First-principles data

Formula  Symmetry  System  Functional  Substitutional energy [eV]
La$_{2}$Rh$_{4}$Si$_{3}$Ti  C222  $\mathrm{Zn_{Si}}$ (4-fold site), 1/9 substitution  r²SCAN  1.27
GeNi$_{2}$  P6$_{3}$/mmc  $\mathrm{Fe_{Ge}}$, 1/12 substitution  GGA-PBEsol  1.31